Calculated properties

1. the aqueous cleavage of the Si-P bond of SiH2(OH)-PH2 (a cluster model of phosphorus-doped silicon) by HF2⁻ with NH4⁺, 3 further explicit waters, etchant at 1 mol/L, its parts already together, associative path: DLPNO-CCSD(T)/CBS//B3LYP-D4 plus ωB97M-V/SMD solvation (remark: this method missed its lab check) Gibbs free energy barrier at 25 °C (largest rise from the reactants or any preceding minimum) 65.8 kJ/mol, per-bond log10 TST rate (rate in s⁻¹) for 1 M preassociated etchant at T = 25 °C 1.3
2. the aqueous cleavage of the Si-As bond of SiH2(OH)-AsH2 (a cluster model of arsenic-doped silicon) by HF2⁻ with NH4⁺, 3 further explicit waters, etchant at 1 mol/L, its parts already together, associative path: LC-ωPBE-D3(BJ)/SMD//B3LYP-D4 (remark: this method missed its lab check) Gibbs free energy barrier at 25 °C (largest rise from the reactants or any preceding minimum) 50.7 kJ/mol, per-bond log10 TST rate (rate in s⁻¹) for 1 M preassociated etchant at T = 25 °C 3.9